Computed values

Formula; Symmetry; Case; Functional; Remark; Result
wurtzite Al0.75Sc0.25N with Ga on 8.33% of the cation sites; -; stress-free, one quasi-random Al32Sc12Ga4N48 cell, uniform polarization reversal through the layered hexagonal structure; r2SCAN+rVV10; -; "volume per cation at the transition state 21.49 Å3; axial ratio c/a of the saddle-point configuration 1.285; calculated bandgap (at the transition state) 2.3 eV"
gaseous ZnH(hmds); -; name: (bis(trimethylsilyl)amido)hydridozinc; PBE0-D3(BJ)//ωB97X-D3(BJ); "not checked against measurements; the ion is at best metastable"; "AEA 0.01 eV; VDE (anion) 1.13 eV"
the gas-phase dissociative electron attachment e⁻ + BCl2(NH3) → BCl(NH3) + Cl⁻; -; -; B2GP-PLYP-D3(BJ)//ωB97X-D3(BJ); not checked against measurements; thermochemical threshold Eth(0 K) 0.84 eV
amorphous oxide with a metal composition of In:Ga:Zn = 3:1:2; -; "O atom (bonded to 2 In and 2 Zn; 3.14 Å from the defect) at interstitial H (charge -1; as a hydroxyl; nearest metals Ga at 2.4 Å, In at 2.6 Å, Zn at 2.7 Å, In at 2.7 Å and In at 2.9 Å)"; HSE06 on r2SCAN geometries; "such values missed their lab check; a learned potential made the glass; metals trap two of the electrons, and in HSE06 such forms are almost never as stable as charge +1; includes a lasting rearrangement of the glass"; oxygen-17 quadrupolar coupling C_Q 1.33 MHz
gaseous SiMe2(OtBu); -; name: (tert-butoxo)dimethylsilicon; r2SCAN-D4//ωB97X-D3(BJ); not checked against measurements; "IE_v 7.01 eV; adiabatic ionisation potential (AIP) 5.83 eV; vertical electron affinity EA_v 0.19 eV; AEA 0.80 eV; VDE (anion) 1.36 eV"
RuAl; No. 221; ledge along [010] on the (100) surface terminated by the Al layer, unreconstructed, one layer high, from the vicinal (201) surface with terraces 6.0 Å wide, second lowest-energy edge termination in PBEsol at midway chemical potentials, whose least coordinated atom is Al with 8 neighbours, with 0.5 fewer Al atoms per period than the crystal and its terraces would have; RPBE on rescaled PBEsol geometries; such dipoles came out smaller than the few measured ones; electric dipole moment of one repeat length of step (positive for work function change ΔΦ < 0) -0.565 D
wurtzite CdS; No. 186; Cl replacing S (Cl_S), at the chemical-potential limit giving the lowest formation energy, Δμ(Cl) = -2.14 eV, Δμ(S) = -1.57 eV (elemental references); r2SCAN+rVV10 with HSE06 band edges + a hydrogenic model with r2SCAN's band mass; not checked against measurements; formation energy (charge 0, Fermi level at VBM) 0.83 eV
aqueous oxidation of the Si-Si bond of SiH(SiH3)2-SiH3 (a cluster model of silicon) by H2O2 with F⁻; -; 3 extra explicit H2O, preassociated etchant at 1 mol/L, multistep oxidation; LC-ωPBE-D3(BJ)/SMD//B3LYP-D4; "this method missed its lab check; in ωB97M-V/SMD it lies below a neighboring minimum, so is no barrier from that side"; Gibbs energy change at 25 °C on going from the separated reactants to transition state 1 (Si-O formation accompanied by 2 H transfers) 72.0 kJ/mol
the gas-phase ligand exchange SiH3N(CH3)2 + SiCl4 → SiH2ClN(CH3)2 + SiHCl3; -; -; r2SCAN-D4//ωB97X-D3(BJ); not checked against measurements; activation enthalpy ΔH‡ at 298 K for the singlet pathway from isolated reactants 127.2 kJ/mol
gas-phase reaction Ge(NMe2)2(OiPr)2 → Ge(NMe2)2(OiPr) + OiPr; -; -; a collision-limit estimate on CCSD(T)//PBE0-D3(BJ); not checked against measurements; "log10 of the upper limit to the high-pressure-limit rate constant (s⁻¹) at 200 °C -23.7; log10 of the upper limit to the high-pressure-limit rate constant (s⁻¹) at 300 °C -15.8; log10 of the upper limit to the high-pressure-limit rate constant (s⁻¹) at 400 °C -10.3"
Ti substituting for Hf in free-standing monolayer 1T-HfSe2; -; -; r2SCAN+rVV10; not checked against measurements; formation energy when neutral (from hcp Ti and hcp Hf) 0.86 eV
gas-phase reaction GeMe3(OPh) → GeMe3 + OPh; -; -; a collision-limit estimate on ωB97M-V//PBE0-D3(BJ); not checked against measurements; "log10 of the upper limit to the high-pressure-limit rate constant (s⁻¹) at 200 °C -16.8; log10 of the upper limit to the high-pressure-limit rate constant (s⁻¹) at 300 °C -10.5; log10 of the upper limit to the high-pressure-limit rate constant (s⁻¹) at 400 °C -6.0"
the gas-phase dissociative ionization e⁻ + AlCl3(NHMe2) → AlCl2(NHMe2)⁺ + Cl + 2 e⁻; -; -; ωB97M-V//ωB97X-D3(BJ); not checked against measurements; thermochemical threshold Eth(0 K) 11.24 eV
β-Ga2O3; No. 12; Ta replacing Ga (Ta_Ga), 4i site, CN = 6 (O), mean d = 2.00 Å; DD-RSH-CAM; "a lower state may be missing; spin-orbit coupling matters here, and is left out; less sure for a partly filled d or f shell; the host's gap may be too wide"; "(2+/1+) double donor level above the valence band 4.82 eV; (2+/1+) double donor level below the conduction band 0.93 eV"
amorphous oxide with a metal composition of In:Ga:Zn = 2:1:1; -; "O atom (neighbours Ga at 1.82 Å (which has 4 O), In at 2.08 Å (5 O), In at 2.23 Å (6 O); 3.39 Å from the defect) at an O vacancy (charge 0; the missing O was bonded to 3 In and 1 Zn; nearest metals Zn at 1.7 Å, In at 1.8 Å, In at 2.2 Å, In at 2.6 Å and Zn at 3.5 Å), broadening width 1 eV, energies corrected to reproduce the experimental peak in ZnO"; LAK with a full core hole on r2SCAN geometries; "such values missed their lab check; a learned potential made the glass"; "O K-edge onset energy (σ = 0.25 Mb) 531.51 eV; O K-edge XAS centroid (528–548 eV) 538.39 eV; O K-edge XANES peak energy (peak 1 of 2) 534.2 eV; O K-edge photoabsorption peak location (no. 2 of 2) 537.2 eV"
bare Ru(0001); -; "C atom (bonded to 3 H and C; one of 2 alike) of intact adsorbed AlMe2(OiPr), coverage 0.99 per nm²"; r2SCAN ΔSCF on r2SCAN+rVV10 geometries; "not checked against measurements; at best metastable, as a reacted form is lower"; "core-level C 1s binding-energy shift (relative to C bonded to 3 H and C in gaseous AlMe2(OiPr), after adding the adsorbate-free surface's work function) -0.49 eV; initial-state part of the C 1s shift (relative to C bonded to 3 H and C in gaseous AlMe2(OiPr), after adding the adsorbate-free surface's work function) 1.41 eV; final-state (screening) part of the C 1s shift (relative to C bonded to 3 H and C in gaseous AlMe2(OiPr), after adding the adsorbate-free surface's work function) -1.90 eV"
baddeleyite-type HfO2; -; Ni interstitial (Ni_i); DD-RSH-CAM; "a lower state may be missing; a further charge may be stable; this method missed its lab check"; lowest stable charge state 0.00 e
a free-standing (101) film of 8 cation layers cut from tetragonal (P42/nmc) ZrO2; -; indexed on a 3.6 × 3.6 × 5.2 Å cell, with 4 × (O replaced by 2 F) on each face per 45 Å² cell; one-shot HSE06 on r2SCAN+rVV10 orbitals and geometries; "not checked against measurements; it may have no barrier to the lower form; only metastable"; "surface energy per unit area (mean of both faces, relative to the crystal and free HF and H2O at 0 K) -0.9 J/m²; ΔE vs. bulk m-phase (P21/c) and free HF and H2O at 0 K -64.0 meV per cation; reaction energy relative to the bare film per O replaced by 2 F, consuming HF and releasing H2O (negative if favorable) -1.466 eV; ionisation energy change ΔIE from the bare film (bulk band-edge reference, two-face average) 1.69 eV"
isolated Sc⁰–In⁰ atom pair; -; lowest potential curve found, separated-atom asymptote set to zero; scalar-relativistic r2SCAN; "not checked against measurements; the basis may hold a barely bound electron too tightly"; energy relative to the separated atoms at R = 0.25 Å 10574.9 eV
amorphous SiO2 surface bearing 4.1 OH groups per nm²; -; "reaction [C5H9O2]* + HfCp(NMe2)3 → NMe2* + [C5H9O2]Hf(C5H5)(NMe2)2 (HfCp(NMe2)3 = (cyclopentadienyl)tris(dimethylamido)hafnium) at a full inhibitor layer of pivalic acid (bound by tBuCOOH + OH* → C5H9O2* + H2O; 2.8 per nm²), less one molecule per cell,, surface cell area 1.45 nm²"; optB88-vdW//r2SCAN+rVV10; "not checked against measurements; from a constrained structure, not a true saddle; one patch of a glass that a learned potential made; the slab has a lower form"; "transition-state energy referenced to the reactants at infinite separation 0.49 eV; activation barrier relative to the adsorbed state 1.88 eV"
the gas-phase dissociative ionization e⁻ + GaF2Cl → GaF2⁺ + Cl + 2 e⁻; -; -; PBE0-D3(BJ)//ωB97X-D3(BJ); not checked against measurements; thermochemical threshold Eth(0 K) 13.35 eV
Al3V; No. 139; vanadium on the Al site, TiAl3 prototype (D022), site multiplicity 2, site point group 4/mmm; RPBE + dilute-defect thermodynamics with r2SCAN vibrations; not checked against measurements; "log10 of the equilibrium defect concentration per lattice site at 400 °C in the stoichiometric crystal -8.4; log10 ceq (per lattice site) at 400 °C, Al-rich by 0.2 at.% -15.9; log10 ceq (per lattice site) at 400 °C, V-rich by 0.2 at.% -2.7"
a shorted capacitor of polar (Pca21) HfO2 (001) between N-ended VN(111) electrodes; -; 8 cation planes thick, rock-salt VN strained to fit the film, abrupt single-domain model, polarization counted from cubic fluorite; RPBE on r2SCAN+rVV10 geometries; "the same calculation in HSE06 missed its lab check; an electrode reconstructed"; "electron Schottky barrier height with polarization pointing away from the interface 2.39 eV; φBn at the interface where P points from the film into the electrode 3.85 eV; hole barrier height for polarization directed away from the interface 2.28 eV; depth of the valence-band maximum below the electrode Fermi level (P toward the interface) 0.82 eV"
solid Pd(C8H11O2)2 (C8H11O2 has SMILES CC(=O)C1=C([O-])CCCC1); -; molecular crystal, space group Pbca, 4 formula units per primitive cell; PBE0-D4//rev-vdW-DF2; the same calculation in rev-vdW-DF2 missed its lab check on differences between like compounds; "static energy of sublimation ΔE_sub, phonons and molecular vibrations excluded 150.2 kJ/mol; subl. enthalpy (298 K, ΔE_static − 2RT approximation) 145.2 kJ/mol; dispersion component (D4) of the static energy of sublimation 156.9 kJ/mol"